DFT results

a-HfO2/1L-WSe2 heterostructure, W atom (bonded to 5 Se at 2.48 to 2.53 Å and 1 W at 3.14 Å; 2.6 Å from the defect's centre; 3.1 Å into the monolayer WSe2 from the other interface) at a Se vacancy (charge -2; 1.6 Å into the monolayer WSe2 from the interface) in a stack
functional: HSE06 ΔSCF on HSE06+D3(BJ) geometries
remark: atoms' shifts narrowly missed their lab check; one small model of the interface
W 4f chemical shift relative to the same atom in the absence of the defect: -1.37 eV